Within HSE, Ge2BiSbSe5 [R3m] (remark: doubtful: the step to a band edge, which was taken from another method's bands, may not hold here) is found to have a computed band gap of 0.2 eV.
Within PBEsol+D3(BJ), MgZn2Te3 [Cm] (+1% uniaxial strain along [100]) is found to have a computed band gap of 1.2 eV.
Within GGA-PBEsol, Ba2BiSbO6 [P4/mmm] is found to have a computed band gap of 0.0 eV.
Hf2ZrGeO8 [P-4m2] (at 1.5 GPa) was studied in GGA-PBE, where its computed band gap equals 1.1 eV.
Within r²SCAN, a two-dimensional structure of indium(II) sulfide (InS) is found to have a computed band gap of 2.1 eV.
Within PBE+D3(BJ), hafnium(IV) selenide (HfSe$_{2}$) [No. 194] (at 2 GPa) is found to have a computed band gap of 0.0 eV. Measurements on HfSe2 (1T) at ambient pressure find a band gap of 1.1 eV (indirect).
rhombohedral Mg2GeHgO4 [R3m] was studied in LAK, where its computed band gap equals 0.0 eV.
Within HSEsol, GeZr$_{2}$SiO$_{8}$ [No. 35] is found to have a computed band gap of 4.1 eV.
Within HSE06@PBE, a two-dimensional structure of SrBiS$_{2}$F is found to have a computed band gap of 1.2 eV.
Within r²SCAN, SnZnO$_{2}$ [No. 6] is found to have a computed band gap of 1.0 eV.
Within RPBE, rubidium aluminate (RbAlO$_{2}$) [No. 227] ((001) biaxial strain, ε$_{∥}$ = +2.4%, ε$_{⊥}$ = 0) is found to have a computed band gap of 3.2 eV.
GeSiS$_{4}$ [No. 82] was studied in GW (G0W0 from PBE), where its computed band gap equals 3.7 eV.